| formula | space group | case | functional | density of states N(E) averaged over approximately E_F ± 0.2 eV [states/eV per atom] | Fermi-surface average of v_F [10⁵ m/s] |
|---|---|---|---|---|---|
| CuPtCoTi | Pmmm, no. 47 | at a pressure of 6 GPa | LDA+SOC | 0.234 | 3.469 |